According to PBE0, a vacancy of La next to a vacancy of O in hexagonal La2O3 (space group P-3m1) (remark: the host may rearrange around v_La–v_O(+1); the host may rearrange around v_La(-1)) has an association energy for V(La)′ + V(O)•• → (V(La)-V(O))• (> 0 is attractive) of 1.02 eV.

At the HSE06 level, S on O's site next to interstitial Li in monoclinic HfO2 (space group P21/c) (remark: some electrons of S_O–Li_i(-1) may be the host's own; some electrons of Li_i(-1) may be the host's own; a level of S_O–Li_i may be missing) shows an association energy for S(O)× + Liᵢ′ → (S(O)-Liᵢ)′ (> 0 is attractive) of 0.43 eV.

According to HSE06, Bi on Si's site next to interstitial Cl in diamond cubic Si (space group Fd-3m) has an association energy for E_F at the CBM (> 0 is attractive) of 0.55 eV and an association energy for neutral pair from neutral constituents (> 0 is attractive) of 0.55 eV.

At the r2SCAN level, a defect pair of a Ti dopant on an In site and an O self-interstitial in bixbyite In₂O₃ (space group Ia3̄) shows an association energy for Ti(In)• + Oᵢ• → (Ti(In)-Oᵢ)•• (> 0 is attractive) of 0.25 eV, an association energy for Ti(In)• + Oᵢ× → (Ti(In)-Oᵢ)• (> 0 is attractive) of 0.76 eV and an association energy for Ti(In)• + Oᵢ′′ → (Ti(In)-Oᵢ)′ (> 0 is attractive) of 1.27 eV.

At the HSE06 level, a defect pair of a C dopant on an O site and a C dopant on an O site in α-Al₂O₃ (remark: C_O–C_O(-4) may not be converged; a level of C_O–C_O may be missing) shows an association energy for E_F at the CBM (> 0 is attractive) of -0.28 eV.

According to HSE06, a defect pair of a N dopant on an O site and an interstitial H atom in InGaZnO₄ (space group P2/m) (long-range-ordered alloy) (remark: N_O–H_i(+5) may not be converged; N_O(+4) may not be converged) has an association energy for N(O)•••• + Hᵢ• → (N(O)-Hᵢ)••••• (> 0 is attractive) of -1.47 eV.

According to r2SCAN, a defect pair of a P dopant on a Ge site and a Sn dopant on a Ge site in zinc blende Si₀.₅Ge₀.₅ (long-range-ordered alloy) (remark: P_Ge–Sn_Ge(+1) can rearrange into a lower defect; Sn_Ge(0) can rearrange into a lower defect) has an association energy for P(Ge)• + Sn(Ge)× → (P(Ge)-Sn(Ge))• (> 0 is attractive) of 0.02 eV.

At the HSE06 level, a defect pair of a Be dopant on a Si site and a S dopant on a C site in 4H-SiC (space group P6₃mc) shows an association energy for Be(Si)′ + S(C)•• → (Be(Si)-S(C))• (> 0 is attractive) of 2.17 eV and an association energy for Be(Si)′′ + S(C)•• → (Be(Si)-S(C))× (> 0 is attractive) of 3.29 eV.

At the r2SCAN level, a defect pair of a Ga dopant on a Hf site and a La dopant on a Zr site in ordered Hf₀.₅Zr₀.₅O₂ (space group Pc) (long-range-ordered alloy) shows an association energy for Ga(Hf)′ + La(Zr)′ → (Ga(Hf)-La(Zr))′′ (> 0 is attractive) of 0.04 eV.

According to HSE06, a defect pair of a Mg dopant on a Ga site and a S dopant on a N site in wurtzite GaN (space group P6₃mc) has an association energy for E_F at the VBM (> 0 is attractive) of 0.51 eV, an association energy for E_F at midgap (> 0 is attractive) of 0.64 eV, an association energy for E_F at the CBM (> 0 is attractive) of 0.64 eV and an association energy for neutral pair from neutral constituents (> 0 is attractive) of 3.71 eV.

According to HSE06, a defect pair of the Y vacancy and an interstitial H atom in cubic Y₂O₃ (space group Ia3̄) has an association energy for E_F at midgap (> 0 is attractive) of 1.95 eV, an association energy for E_F at the CBM (> 0 is attractive) of -0.91 eV and an association energy for neutral pair from neutral constituents (> 0 is attractive) of 4.62 eV.

According to PBE0, a defect pair of a Mg dopant on a Ga site and a S dopant on an O site in beta-Ga₂O₃ (remark: S_O(+4) may not be converged; the host may rearrange around S_O(+4)) has an association energy for Mg(Ga)′ + S(O)•••• → (Mg(Ga)-S(O))••• (> 0 is attractive) of 1.99 eV.